Simulation summary

GGA-PBEsol predicts that a slab cut parallel to the (100) plane of Ni2InSn2 (~9 Å thick ({100} of the parent tetragonal lattice)) has a DOS within ~0.2 eV of E_F of 0.456 states/eV per atom.
rev-vdW-DF2 predicts that a (010)-oriented Sc2PdCuAl4 surface (space group Amm2, orthorhombic) (10.3-Å-thick slab) has a DOS within ~0.2 eV of E_F of 0.521 states/eV per atom.
HSE12 predicts that the (001) surface of La4Zn2O (space group I4/mmm) (14.6 Å film) has a DOS within ~0.2 eV of E_F of 0.593 states/eV per atom.
GGA-PBEsol gives a slab cut parallel to the (100) plane of ZrMnPt2 (approx. thickness 8 Å, Fe instead of the outermost Mn) a DOS within ~0.2 eV of E_F of 0.905 states/eV per atom, a spin polarisation in the vicinity of the Fermi level of -29.01 % and a maximum site-projected spin moment of 3.423 μ_B.